Simulation summary

## Cu₂InAlSe₄ (I4̄2m, No. 121), electrons in the conduction band
r2SCAN + SOC results
remark: The undoped crystal's own electrons and holes change the coefficient by 10 μV/K or more up to 10¹⁸ per cm³ at 600 K and up to 10¹⁹ at 900 K, and the second set's often at heavier doping and lower temperature too. Those values hang on the gap, and on giving electrons and holes the same relaxation time. r2SCAN usually makes a gap too narrow. HSE06 gives these bands a gap of 1.14 eV
peak τ-scaled power factor σS²/τ at room temperature under the constraint abs(S) ≥ 100 μV K⁻¹: 1.1 ×10¹⁰ W/(m K² s)
peak τ-scaled power factor σS²/τ at 600 K under the constraint abs(S) ≥ 100 μV K⁻¹: 3.3 ×10¹⁰ W/(m K² s)
peak τ-scaled power factor σS²/τ at 900 K under the constraint abs(S) ≥ 100 μV K⁻¹: 14 ×10¹⁰ W/(m K² s)

## SbOF (antimony(III) oxyfluoride) (Pbca, No. 61)
r2SCAN+rVV10 results
remark: without LO-TO splitting
highest optical phonon frequency at Γ: 723 cm-1

## BiGaAl₂S₆ (C2/c, No. 15), T = 300 K
r2SCAN+rVV10 results
50% thermal conductivity accumulation frequency: 38 cm-1
90% thermal conductivity accumulation frequency: 158 cm-1

## Co2O3 (Pbca), at 600 K
r2SCAN+U results
50% thermal conductivity accumulation frequency: 135 cm-1
90% thermal conductivity accumulation frequency: 248 cm-1

## AgCuIn₂Sn₂S₈ (Imm2, No. 44)
r2SCAN meta-GGA results
remark: without LO-TO splitting
highest optical phonon frequency at Γ: 372 cm-1

## ErBiSe₃ (P2₁/m, No. 11)
r2SCAN+rVV10 results
E_form: -1.28 eV/atom

## Bi₂PdO₄ (P4/ncc, No. 130)
r2SCAN meta-GGA results
u_rms,∥c(Bi, 298 K): 0.091 Å
root mean square atomic displacement (Bi, ⊥ c, 298 K): 0.095 Å
u_rms,∥c(Pd, 298 K): 0.075 Å
root mean square atomic displacement (Pd, ⊥ c, 298 K): 0.082 Å
u_rms,∥c(O, 298 K): 0.103 Å
root mean square atomic displacement (O, ⊥ c, 298 K): 0.101 Å

## ThRu (Cmcm, No. 63)
PBEsol + SOC results
square root of the mean-square Fermi velocity: 0.42 ×10⁶ m/s
logarithmic average phonon frequency ω_log: 11 meV
Allen–Dynes root-mean-square phonon frequency ω2: 13 meV
electron-phonon coupling constant λ times mean square phonon energy: 61 meV²
median phonon energy weighted by α²F(ω)/ω: 12 meV
highest phonon energy ħω_max: 22 meV

## Rb₂AgPS₄ (P1̄, No. 2), T = 300 K
r2SCAN+rVV10 results
cubic force at classical thermal amplitudes (% of harmonic): 21
4ph percentage of the scattering rate of heat-carrying modes: 22
coherences' conductivity κC as a percentage of total lattice thermal conductivity: 29

## EuHfS₃ (Pnma, No. 62), T = 300 K
r2SCAN meta-GGA results
a-axis phonon thermal conductivity κph: 2.8 W/mK
κph ∥ b: 2.3 W/mK
lattice thermal conductivity κl in the c direction: 2.2 W/mK

## wurtzite-stannite copper cadmium germanium sulfide
r2SCAN meta-GGA results
Fröhlich-model mass m* of valence-band holes: 0.90 m_e
Fröhlich effective mass for electrons: 0.15 m_e

## K₂NaFeO₃ (Cmme, No. 67)
HSE06 hybrid DFT results
ε∞: 3.00
refractive index: 1.73
Δn: 0.048
sub-bandgap reflectance: 0.072
clamped-ion polarisability: 10.9 Å³ per formula unit

## BaSrCaSeO₆ (F4̄3m, No. 216), p-type carriers
r2SCAN + SOC results
thermoelectric power at 600 K and a carrier density of 1e+18 cm⁻³: 825 μV/K
thermoelectric power at 600 K and a carrier density of 1e+19 cm⁻³: 627 μV/K
thermoelectric power at 600 K and a carrier density of 1e+20 cm⁻³: 428 μV/K
thermoelectric power at 600 K and a carrier density of 1e+21 cm⁻³: 232 μV/K

## ordered Ba₀.₅Ca₀.₅Te (R3̄m, No. 166)
r2SCAN+rVV10 results
vibrational contribution to the free energy at 50 K: 18 meV/atom
vibrational contribution to the free energy at 100 K: 10 meV/atom
vibrational contribution to the free energy at 200 K: -19 meV/atom
vibrational contribution to the free energy at 298 K: -60 meV/atom
vibrational contribution to the free energy at 600 K: -230 meV/atom
vibrational contribution to the free energy at 1000 K: -517 meV/atom

## ErBi₂O₄I (P4/mmm, No. 123)
HSE06 hybrid DFT results
ε∞: 5.67
refractive index: 2.38
Δn: 0.172
sub-bandgap reflectance: 0.167
clamped-ion polarisability: 21.2 Å³ per formula unit

## α-silicon nitride
r2SCAN meta-GGA results
position of the strongest infrared absorption band: 848 cm-1
IIR of the strongest band: 2462 km/mol
IR intensity summed over all modes: 9149 km/mol
highest infrared-active longitudinal optical mode frequency: 1126 cm-1

## full-Heusler Fe₂NbAl, p-type carriers
r2SCAN + SOC results
remark: The undoped crystal's own electrons and holes change the coefficient by 10 μV/K or more up to 10¹⁸ per cm³ at 600 K and up to 10²⁰ at 900 K, and the second set's often at heavier doping and lower temperature too. Those values hang on the gap, and on giving electrons and holes the same relaxation time
thermoelectric power at 600 K and a carrier density of 1e+18 cm⁻³: 402 μV/K
thermoelectric power at 600 K and a carrier density of 1e+19 cm⁻³: 458 μV/K
thermoelectric power at 600 K and a carrier density of 1e+20 cm⁻³: 281 μV/K
thermoelectric power at 600 K and a carrier density of 1e+21 cm⁻³: 144 μV/K

## Al₄SiO₈ (C2/m, No. 12), T = 600 K
r2SCAN meta-GGA results
cubic force at classical thermal amplitudes (% of harmonic): 16
4ph percentage of the scattering rate of heat-carrying modes: 7
coherences' conductivity κC as a percentage of total lattice thermal conductivity: 9

## Pb₂ZrTiO₆ (PZT 50/50) (Cm, No. 8)
r2SCAN meta-GGA results
slope of ω(P) for the highest-energy phonon: 6.8 cm-1/GPa
−∂ln ν/∂ln V for the topmost phonon mode: 1.07
volumetric elastic modulus: 112 GPa
expt.: PbZr0.5Ti0.5O3 (alloy): bulk modulus 76 GPa (ceramic, sample possibly porous)

## KPd₂O₃ (R3̄m, No. 166)
r2SCAN + SOC results
remark: The undoped crystal's own electrons and holes change the coefficient by 10 μV/K or more up to 10¹⁹ per cm³ at 600 K and up to 10²⁰ at 900 K, and the second set's often at heavier doping and lower temperature too. Those values hang on the gap, and on giving electrons and holes the same relaxation time. r2SCAN usually makes a gap too narrow. HSE06 gives these bands a gap of 1.71 eV
intrinsic Seebeck coefficient at room temperature: 384 μV/K
intrinsic Seebeck coefficient at 600 K: 177 μV/K
intrinsic Seebeck coefficient at 900 K: 133 μV/K

## Heusler Ru₂TiSi, T = 300 K
r2SCAN meta-GGA results
phonon frequency below which 50% of the heat is carried for a grain size of 100 nm: 176 cm-1
phonon frequency below which 90% of the heat is carried for a grain size of 100 nm: 281 cm-1

## Lu3BiO3 (C2/m), at 300 K
r2SCAN meta-GGA results
cubic force at classical thermal amplitudes (% of harmonic): 17
4ph percentage of the scattering rate of heat-carrying modes: 19
coherences' conductivity κC as a percentage of total lattice thermal conductivity: 20

## Rb3MgH5 (I4/mcm)
r2SCAN meta-GGA results
highest lattice vibrational frequency: 1372 cm-1
⟨ωph⟩: 440 cm-1
Debye temperature from the mean phonon frequency: 844 K
largest phonon band gap: 479 cm-1
vibrational zero-point energy: 81.9 meV/atom
heat capacity per unit mass at constant volume and 298 K: 0.546 J/(g K)

## Zn2SnSiN4 (Pmn21), electrons
r2SCAN + SOC results
(PF/τ)_max (300 K): 1.9 ×10¹⁰ W/(m K² s)
(PF/τ)_max (600 K): 5.2 ×10¹⁰ W/(m K² s)
(PF/τ)_max (900 K): 9.4 ×10¹⁰ W/(m K² s)